Calculated properties

Q: What does r2SCAN+rVV10 give for UCr2Ba4S9 (space group P321)?
A: The occupation n_5p per Ba atom is 6.0, the band center ε_5p − E_VBM of occupied Ba states is -12.89 eV, the occupation n_3d per Cr atom is 4.7, the band center ε_3d − E_VBM of occupied Cr states is -2.62 eV, the occupation n_6d per U atom is 2.5 and the occupation n_5f per U atom is 2.9.

Q: What does r2SCAN give for MoPt2GeSi2 (space group Pmc21)?
A: The occupation n_4p per Ge atom is 2.7, the barycentre of the filled part of the Ge 4p band referenced to the Fermi energy is -4.65 eV, the occupation n_3p per Si atom is 2.6 and the barycentre of the filled part of the Si 3p band referenced to the Fermi energy is -4.51 eV.

Task: estimate the r2SCAN result for RhLaSr2O6 (space group P21/c).
Answer: occupation n_2p per O atom 4.9 and barycentre of the filled part of the O 2p band referenced to the Fermi energy -2.66 eV

Q: What does r2SCAN+rVV10 give for Sr2US4 (space group Pbam)?
A: The occupation n_6d per U atom is 2.3, the occupation n_5f per U atom is 2.9, the band center ε_5f − E_VBM of occupied U states is -0.95 eV, the occupation n_3p per S atom is 4.9 and the band center ε_3p − E_VBM of occupied S states is -2.93 eV.

Task: estimate the r2SCAN result for RhCaPN (space group P4/nmm).
Answer: occupation n_4d per Rh atom 8.4, barycentre of the filled part of the Rh 4d band referenced to the Fermi energy -3.75 eV, occupation n_3p per P atom 3.0, barycentre of the filled part of the P 3p band referenced to the Fermi energy -5.96 eV, occupation n_2p per N atom 4.5 and barycentre of the filled part of the N 2p band referenced to the Fermi energy -4.06 eV

Q: What does r2SCAN give for In6RuMg12 (space group R-3)?
A: The occupation n_4d per Ru atom is 7.9, the barycentre of the filled part of the Ru 4d band referenced to the Fermi energy is -1.92 eV, the occupation n_5s per In atom is 1.5, the barycentre of the filled part of the In 5s band referenced to the Fermi energy is -5.86 eV, the occupation n_5p per In atom is 3.2 and the barycentre of the filled part of the In 5p band referenced to the Fermi energy is -3.00 eV.

Q: What does r2SCAN give for Sn2NbTiSb2 (space group P4mm)?
A: The occupation n_3d per Ti atom is 3.0, the barycentre of the filled part of the Ti 3d band referenced to the Fermi energy is -1.45 eV, the occupation n_4d per Nb atom is 4.4, the barycentre of the filled part of the Nb 4d band referenced to the Fermi energy is -2.16 eV, the occupation n_5s per Sn atom is 1.3 and the barycentre of the filled part of the Sn 5s band referenced to the Fermi energy is -8.04 eV.

Q: What does r2SCAN give for Sn7Au2Ni4 (space group C2/m)?
A: The occupation n_5p per Sn atom is 2.7 and the barycentre of the filled part of the Sn 5p band referenced to the Fermi energy is -3.76 eV.

Task: estimate the r2SCAN result for Zn2Mg2Y (space group I4/mmm).
Answer: occupation n_4d per Y atom 2.6, barycentre of the filled part of the Y 4d band referenced to the Fermi energy -1.57 eV, occupation n_3d per Zn atom 10 and barycentre of the filled part of the Zn 3d band referenced to the Fermi energy -7.39 eV

Task: estimate the r2SCAN result for Ga6Ru5Co (space group Immm).
Answer: occupation n_3d per Co atom 7.9, barycentre of the filled part of the Co 3d band referenced to the Fermi energy -1.59 eV, occupation n_4d per Ru atom 7.5, barycentre of the filled part of the Ru 4d band referenced to the Fermi energy -2.07 eV, occupation n_4s per Ga atom 0.9 and barycentre of the filled part of the Ga 4s band referenced to the Fermi energy -7.48 eV

Task: estimate the r2SCAN result for BiInTi (space group Ima2).
Answer: occupation n_3d per Ti atom 2.9, barycentre of the filled part of the Ti 3d band referenced to the Fermi energy -1.41 eV, occupation n_5s per In atom 1.4, barycentre of the filled part of the In 5s band referenced to the Fermi energy -5.04 eV, occupation n_5p per In atom 2.0 and occupation n_6s per Bi atom 1.7

Task: estimate the r2SCAN+rVV10 result for C8H14Cl2N2O2Pd (space group P-1).
Answer: occupation n_2p per N atom 3.7, band center ε_2p − E_VBM of occupied N states -4.98 eV, occupation n_1s per H atom 0.7, band center ε_1s − E_VBM of occupied H states -5.54 eV, occupation n_4d per Pd atom 8.7 and band center ε_4d − E_VBM of occupied Pd states -1.60 eV

Task: estimate the r2SCAN result for PdVO4 (space group I41md).
Answer: occupation n_4d per Pd atom 7.9, barycentre of the filled part of the Pd 4d band referenced to the Fermi energy -4.73 eV, occupation n_3d per V atom 2.9, barycentre of the filled part of the V 3d band referenced to the Fermi energy -3.90 eV, occupation n_2p per O atom 4.8 and barycentre of the filled part of the O 2p band referenced to the Fermi energy -4.40 eV

Q: What does r2SCAN+rVV10 give for C5H7N3O3 (space group P21/c)?
A: The occupation n_2p per C atom is 2.6, the band center ε_2p − E_VBM of occupied C states is -5.73 eV, the occupation n_1s per H atom is 0.7, the band center ε_1s − E_VBM of occupied H states is -5.83 eV, the occupation n_2p per O atom is 4.3 and the band center ε_2p − E_VBM of occupied O states is -4.15 eV.

Q: What does r2SCAN give for AlMg2Ca8 (space group Imm2)?
A: The occupation n_3p per Al atom is 3.8 and the barycentre of the filled part of the Al 3p band referenced to the Fermi energy is -1.07 eV.

Task: estimate the r2SCAN+rVV10 result for MgBr2 (space group P-3m1).
Answer: occupation n_4p per Br atom 5.7 and band center ε_4p − E_VBM of occupied Br states -1.53 eV